Computed values

r²SCAN run on silicon at the Σ5 (210)[001] symmetric tilt grain boundary in fcc rhodium, substitutional at a Rh site 1.2 Å from the GB plane, one solute per 0.81 nm² (remark: this method missed its lab check) finished: impurity segregation energy with respect to the substitutional position in bulk Rh (negative = attractive) = -0.92 eV